{"formula": "MgPtIn4", "sg": "I4/mcm", "case": "(100) surface, 10.3 Å film", "xc": "hybrid DFT (HSE06)", "remark": "doubtful", "density of states within about 0.2 eV of the Fermi energy [states/eV per atom]": 0.484}
{"formula": "Y2CS", "sg": "P63/mmc", "case": "(11-20) surface, 3.7 Å film", "xc": "DFT (LDA)", "valence band maximum below the vacuum level [eV]": 3.6}
{"formula": "HgGa2Se2Te2", "sg": "C2", "xc": "hybrid DFT (HSE06)", "lattice parameter a [Å]": 8.376, "cell length b [Å]": 11.32, "unit-cell edge length c [Å]": 5.992}
{"formula": "Ca3Ir2Si4", "sg": "C2/m", "case": "neutral Ir interstitial, 27-atom cell, from the pure elements", "xc": "DFT (LDA)", "remark": "doubtful: it includes the strain energy of another functional's geometry", "E_f [eV]": 0.7}
{"formula": "Ag2HgSnSe2Te2", "sg": "Fmm2", "xc": "r2SCAN+rVV10", "remark": "doubtful: the average over energy may be far from the value at the Fermi level itself, and can even change the other way", "density of states within about 0.4 eV of the Fermi energy [states/eV per atom]": 0.124}
{"formula": "Ca₃PClI₂", "sg": "P4/mmm", "xc": "PBEsol+D3(BJ)", "heat of formation [eV atom⁻¹]": -1.9}
{"formula": "silicon monotelluride", "sg": "P3̄m1", "case": "two-dimensional (2D) nanosheet, 4 layers", "xc": "r2SCAN+rVV10", "calculated bandgap energy [eV]": 0.0, "observed": "bulk SiTe (amorphous): optical gap 1.24 eV (mobility edge to mobility edge transition, pump-probe reflectivity)"}
{"formula": "Zr2V3Pt", "sg": "P63/mmc", "xc": "DFT (LDA)", "density of states within about 0.4 eV of the Fermi energy [states/eV per atom]": 1.056}
{"formula": "intermetallic Mg₃TiRh₄", "sg": "P4/mmm", "case": "point defect v_Mg⁰ (site 1 of 3), 32-atom cell", "xc": "TM", "density of states within about 0.4 eV of the Fermi energy [states/eV per atom]": 0.497}
{"formula": "strontium copper tungstate (100) surface", "sg": "I4/m", "case": "10.7 Å film", "xc": "hybrid DFT (HSE06)", "magnetic moment [μ_B/atom]": 0.1}
{"formula": "Ti₂NbB₄ (titanium niobium boride)", "sg": "Immm", "case": "point defect v_Nb⁰, 35-atom cell, from the pure elements", "xc": "N12", "remark": "doubtful: it includes the strain energy of another functional's geometry", "E_f [eV]": 6.4}
{"formula": "In₃Al₂PAs₄ (100) surface", "sg": "Imm2", "case": "4.1 Å film", "xc": "DFT (r2SCAN)", "surface energy γ [J m-2]": 0.6}